First-principles data

Calculations on Pb3Sn3S2Se4 [P-3m1] with DFT (PBEsol) yield an enthalpy of formation of -0.50 eV atom⁻¹.

Calculations on a neutral vacancy on the Pb sublattice (V(Pb)) in ordered PbSe0.5Te0.5 [I41/amd] (32-atom simulation cell, with respect to the elemental phases) with r²SCAN+rVV10 (remark: doubtful) yield an E_form of 2.26 eV.

Calculations on CuNi5Ag6Al4 [Fmm2] with EAM (force field) yield a volume per atom of 15.2 Å^3/atom.

With r2SCAN meta-GGA, we obtain for Ir3Rh2 [I4/mmm] a D(E) averaged from about 0.2 eV below to about 0.2 eV above EF of 1.027 states/eV per atom.